Computed values

When the vapor-phase ligand metathesis of WH(O)2Cl with SiH4 giving WH2(O)2 and SiH3Cl is calculated with ωB97X-D3(BJ), the W-H distance (new bond in the first product) is 1.73 Å, the W-H Mayer bond order (new bond in the first product) is 0.97, the Hirshfeld charge on the W in the first product is 0.78 e, the Si-Cl distance (new bond in the second product) is 2.05 Å, the Si-Cl Mayer bond order (new bond in the second product) is 1.13 and the Hirshfeld charge on the Si in the second product is 0.34 e.